| formula | symmetry | method | result |
|---|---|---|---|
| CoCuF5 | #71 | r2SCAN+U | nearest neighbours (Co–F) 1.76 Å; nearest neighbours (Cu–F) 1.79 Å |
| C3H6N8O3 | #14 | r2SCAN+rVV10 | nearest neighbours (H–O) 1.00 Å; nearest neighbours (H–N) 1.01 Å; nearest neighbours (O–N) 1.29 Å; nearest neighbours (C–N) 1.31 Å; nearest neighbours (N–N) 1.31 Å |
| VSbSe4 | #12 | r2SCAN+rVV10 | nearest neighbours (V–Se) 2.55 Å; nearest neighbours (Sb–Se) 2.68 Å |
| PdCu2K2Cl6 | #12 | r2SCAN+rVV10 | nearest neighbours (Cu–Cl) 2.19 Å; nearest neighbours (Pd–Cl) 2.32 Å; nearest neighbours (K–Cl) 3.09 Å |